Simulation summary

compound, symmetry, observed, functional, remark, result
Sr₆Mg₂(CO₄)(BO₃)₄, #203, -, HSE06 hybrid DFT, -, computed band gap 5.0 eV
Cu₂HgIn₃, #51, -, r2SCAN meta-GGA, -, density 9.02 g/cm³; energy above competing phases 38 meV/atom; cohesive energy 2.60 eV/atom; states at Fermi level 0.34 per eV per atom
Li₂VO₃, #12, -, r²SCAN+U, -, density 3.64 g/cm³
KVMoO₆, #9, -, r2SCAN meta-GGA, -, net magnetic moment 0.0 μB/atom
CaHfBr₆, #162, -, r²SCAN+D3, -, net magnetic moment 0.0 μB/atom
La2Rh2Cd, P4/mbm, -, r²SCAN+rVV10, -, density 8.65 g/cm³; cohesive energy 4.94 eV/atom; states at Fermi level 0.684 per eV per atom
Na₂HgO₂, #139, -, "HSE06, of the electrons alone, at long wavelengths", -, birefringence 0.180; refractive index 1.787
beryllium arsenide, #51, -, r2SCAN meta-GGA, -, net magnetic moment 0.0 μB/atom
NbTe₄I, #15, -, r²SCAN+D4, -, mean electron effective mass 0.82 m_e
RbSrBeF₅, #156, -, "a learned potential, harmonic, on a structure that the potential relaxed and DFT didn't", -, "lowest optical phonon at Γ (negative if imaginary) by a learned potential 75 cm⁻¹; highest phonon at Γ without the LO shift by a learned potential 930 cm⁻¹; lowest phonon among the waves that double the cell (negative if imaginary) by a learned potential 52 cm⁻¹; most imaginary phonon (negative, or 0 if there is none) by a learned potential 0 cm⁻¹; top of the phonon spectrum by a learned potential 992 cm⁻¹; mean phonon frequency by a learned potential 294 cm⁻¹"
claudetite II (arsenic trioxide), -, "density = 4.02 g/cm³ (monoclinic (claudetite II)), cohesive energy = 4.1007 eV per atom (claudetite, 0 K)", r2SCAN meta-GGA, -, density 4.03 g/cm³; energy above competing phases -74 meV/atom; cohesive energy 4.12 eV/atom
awaruite (FeNi₃), -, -, DFT (PBE), -, density 8.65 g/cm³; energy above competing phases -56 meV/atom; cohesive energy 4.89 eV/atom; states at Fermi level 0.80 per eV per atom
TiTaS4, P2/m, -, "r²SCAN, for the best-conducting or the mean polarisation", above a zero of ε1 at 0.96 eV that is too damped to count, energy of the lowest plasmon for the best-conducting or the mean polarisation 8.01 eV
YMgCCl, #164, -, HSE06+D3, -, computed least direct gap 2.86 eV; density 3.74 g/cm³; energy above competing phases 38 meV/atom
SnSbSF₃, #1, -, "r²SCAN with independent particles and HSE06's gap, at long wavelengths", -, long-wave birefringence by independent particles 0.182; long-wave refractive index by independent particles 2.07
Cs2SrTa2O7, R-3m, -, HSE06 hybrid DFT, -, computed band gap 5.3 eV